First-principles data

Q: What does r²SCAN give for the (010) surface of Ge6SiC (Cm) (3.8 Å film)?
A: The surface energy per unit area is 0.72 J/m^2.

Q: What does r2SCAN+D3(BJ)-ATM+SOC give for the (10-10) surface of La3RhAl3Ge2 (P-62m) (18.7 Å film) (remark: doubtful: it includes the strain energy of another functional's geometry)?
A: The surface energy per unit area is 1.14 J/m^2.

Q: What does r²SCAN give for the (100) surface of In5P2AsSb2 (Imm2) (6.5 Å film)?
A: The surface energy per unit area is 0.57 J/m^2.

Task: estimate the rev-vdW-DF2 result for a (010) slab of orthorhombic Y$_{2}$S$_{3}$ (Pnma) (7.7-Å-thick slab) (remark: doubtful: it includes the strain energy of another functional's geometry).
Answer: surface energy per unit area 0.98 J/m^2

Q: What does DFT-LDA give for the (010) surface of HgGa2Se2 (C2/m) (5.6 Å film) (remark: doubtful: it includes the strain energy of another functional's geometry)?
A: The surface energy per unit area is 0.71 J/m^2.

Task: estimate the HSE result for a (11$\bar{2}$0) slab of rhombohedral CdHg$_{3}$Se$_{2}$Te$_{2}$ (R3m) (6.7-Å-thick slab) (remark: doubtful: it includes the strain energy of another functional's geometry).
Answer: surface energy per unit area 0.18 J/m^2

Q: What does GGA-PBEsol give for a (11$\bar{2}$0) slab of trigonal GaAl$_{3}$AsSb$_{3}$ (P3m1) (8.5-Å-thick slab)?
A: The surface energy per unit area is 0.51 J/m^2.

Q: What does GGA-PBEsol give for a (100) slab of tetragonal ordered Ca$_{3}$Ga$_{0.5}$Al$_{0.5}$ (I4/mmm) (10.5-Å-thick slab)?
A: The surface energy per unit area is 0.60 J/m^2.

Task: estimate the r²SCAN result for a (10$\bar{1}$0) slab of hexagonal Zr$_{6}$ZnSb$_{2}$ (P$\bar{6}$2m) (13.2-Å-thick slab).
Answer: surface energy per unit area 1.68 J/m^2

Q: What does r2SCAN+D3(BJ)-ATM give for a (100) slab of orthorhombic TiCu$_{2}$ (Cmcm) (7.9-Å-thick slab)?
A: The surface energy per unit area is 2.58 J/m^2.

Task: estimate the DFT-LDA result for the (010) surface of Nb5Al (Cmmm) (6.8 Å film) (remark: doubtful: it includes the strain energy of another functional's geometry).
Answer: surface energy per unit area 2.96 J/m^2

Task: estimate the HSE result for a (101) slab of tetragonal LiYF$_{4}$ (9.3-Å-thick slab) (remark: doubtful: the cell's symmetry or starting geometry may have kept it from a lower structure).
Answer: surface energy per unit area 1.00 J/m^2

Task: estimate the r2SCAN+SOC result for a (11$\bar{2}$0) slab of rhombohedral SrCaPtAl (R3m) (12.9-Å-thick slab).
Answer: surface energy per unit area 0.77 J/m^2

Task: estimate the MACE-MPA-0 (machine-learned potential) result for the (001) surface of SrSeO3 (P21/m) (6.2 Å film).
Answer: surface energy per unit area 0.25 J/m^2

Task: estimate the GGA-PBEsol result for a (11$\bar{2}$0) slab of rhombohedral FePt$_{2}$Ni$_{2}$ (R3m) (8.0-Å-thick slab).
Answer: surface energy per unit area 2.38 J/m^2

Q: What does r²SCAN give for a (100) slab of tetragonal LaPd$_{5}$Al$_{2}$ (I4/mmm) (10.4-Å-thick slab)?
A: The surface energy per unit area is 1.43 J/m^2.